rock-salt ferrous oxide, -1% biaxial strain in the (001) plane; SevenNet-0 (machine-learned potential); energy difference ΔE with respect to the unstrained lattice: -0.537 meV per atom; mean biaxial stress (tension positive): 0.376 GPa
Pb3HfTi2O9 (Cmmm), at 2 GPa; DFT (LDA); calculated energy band gap: 1.94 eV
Cs2GeI6 (Fm-3m, #225), -3.6% uniaxial strain along [110], other dimensions held; hybrid DFT (HSE06) (remark: doubtful: the step to a band edge, which was taken from another method's bands, may not hold here); calculated energy band gap: 0.00 eV
manganese nickel silver phosphide Mn3Ni2AgP3 (Amm2, #38); DFT (r2SCAN) (remark: doubtful: it includes the strain energy of another functional's geometry); formation enthalpy: -0.30 eV/atom
Ni2SbO5 (I41/amd, #141); PBE+U; cell parameter a: 5.776 Å; length of lattice vector c: 12.73 Å
SrCaO2 (R-3m), +1.2% uniaxial strain along [0001]; rigid-ion Morse (force field); energy difference ΔE with respect to the unstrained lattice: 0.652 meV per atom; uniaxial stress (+ tensile, − compressive): 1.197 GPa
anosovite-type tritantalum pentanitride; DFT-PBEsol; hole effective mass (harmonic mean over directions): 0.525 m_e
CsCl-type TlMg; AM05+SOC; density of states within about 0.2 eV of the Fermi energy: 0.373 states/eV per atom; mean Fermi velocity ⟨v_F⟩: 12.22 10⁵ m/s
indium scandium oxide In3ScO6 (R-3, #148), R-3 order with 50% unlike pairs; SevenNet-0 (machine-learned potential); arithmetic mean of the Voigt and Reuss shear moduli: 56.31 GPa; VRH-averaged elastic modulus E: 150.8 GPa; highest Gamma-point phonon wavenumber of the calculated cell: 574.2 cm-1; relative energy vs. R3 ordering: 0.288 meV per atom; Voigt-Reuss-Hill Poisson ratio ν_VRH: 0.339; isotropic aggregate V_P: 6.100 km s⁻¹
SnTi3C2Ge2 (P3m1); optB88-vdW (remark: doubtful: it includes the strain energy of another functional's geometry); formation enthalpy: 0.18 eV/atom
NaCl-type lanthanum monoarsenide, +4.5% biaxial strain in the (001) plane, other dimensions held; DFT-PBE; energy difference ΔE with respect to the unstrained lattice: 54.11 meV per atom; mean biaxial stress (tension positive): 5.805 GPa
W3NbS2Se6 (P3m1, #156), +1.2% biaxial strain in the (0001) plane; r2SCAN+D3(BJ); strain along the (0001) plane normal: -0.474 %
Pd6AlBBi (P-6, #174), -2.4% uniaxial strain along [0001]; DFT (r2SCAN); cell parameter a: 7.132 Å; length of lattice vector c: 3.057 Å; ρ_calc: 10.92 g cm⁻³; mean nearest-neighbour (NN) spacing: 2.408 Å; shortest center-to-vertex distance in the Pd coordination polyhedron: 2.222 Å; d_max from Pd to its first coordination shell: 2.489 Å
tungsten trisulphide (Cmce, #64); DFT-PBE; highest Gamma-point phonon wavenumber of the calculated cell: 538.5 cm-1
chromium manganese silicide CrMnSi2 (Pmn21, #31); PET-OMat-S (machine-learned potential) (remark: without LO-TO splitting); highest phonon wavenumber at q = 0 (without LO–TO splitting): 457 cm-1
In6PNAs4 (Pmm2, #25), +1.2% biaxial strain in the (001) plane; DFT-PBE; volume per atom: 26.9 Å³/atom
Al2AsBi (R3m, #160); DFT-PBEsol; lowest zone-centre optic mode frequency (negative when imaginary): 43.69 cm-1
calcium thioaluminate (Fd-3m, #227); PET-OMat-S (machine-learned potential) (remark: without LO-TO splitting); highest phonon wavenumber at q = 0 (without LO–TO splitting): 384 cm-1
Ti2SiGe (Pmmm, #47); DFT-PBEsol; d_max from Ge to its first coordination shell: 2.881 Å
Ru-Co compound RuCo (Pm-3m, #221); DFT (r2SCAN) (remark: doubtful); volume per atom: 13.2 Å³/atom
Ga3InAl2N3As3 (P31m, #157), on the lattice of Al2InGa3N3P3; DFT (LDA); density of states within about 0.4 eV of the Fermi energy: 0.160 states/eV per atom
zirconium titanium selenide ZrTiSe4 (I-4m2, #119); DFT (LDA); ρ_calc: 5.552 g cm⁻³; mean nearest-neighbour (NN) spacing: 2.539 Å; cell parameter a: 5.138 Å; length of lattice vector c: 10.31 Å; ⟨d⟩ from the Se site to its 3 NNs: 2.569 Å
cubic double perovskite lead scandium tantalum oxide; DFT-PBE; calculated energy band gap: 2.57 eV
indium gallium aluminum nitride In5GaAl2N8 (Cm, #8), -3.6% biaxial strain in the (001) plane; CHGNet 0.3.0 (machine-learned potential); volume per atom: 13.5 Å³/atom
zirconium oxide (P42/nmc, #137), +2% uniaxial strain along [110], other dimensions held; rigid-ion Morse (force field) (remark: doubtful); energy difference ΔE with respect to the unstrained lattice: 8.922 meV per atom; uniaxial stress (+ tensile, − compressive): 12.78 GPa
barium strontium hafnium oxide BaSrHf2O6 (Fm-3m, #225); PW91 (remark: doubtful: the cell's symmetry or starting geometry may have kept it from a lower structure); calculated energy band gap: 3.68 eV
B3 aluminium phosphide; r2SCAN+D3(BJ); bulk modulus B_0: 93 GPa [experiment: bulk modulus = 95 GPa]
scandium iron oxide Sc3Fe2O7 (Cm, #8); DFT (r2SCAN); net magnetization: 0.00 Bohr magnetons per atom
WMoTe4 (P-6m2); rev-vdW-DF2; volume per atom: 25.4 Å³/atom
AlGa4P4As (Imm2, #44), +0.8% biaxial strain in the (001) plane; PET-OMat-S (machine-learned potential); energy difference ΔE with respect to the unstrained lattice: 1.038 meV per atom; mean biaxial stress (tension positive): 0.958 GPa
rubidium vanadium manganese oxide RbVMnO6 (Imma, #74), +0.75% biaxial strain in the (100) plane; DFT (LDA); volume per atom: 12.5 Å³/atom
Fe-Mn-Ni compound Fe2MnNi9 (Cmmm, #65); DFT (LDA); density of states within about 0.4 eV of the Fermi energy: 0.959 states/eV per atom; spin polarization near the Fermi level: -23.72 %; maximum site-projected spin moment: 3.031 Bohr magnetons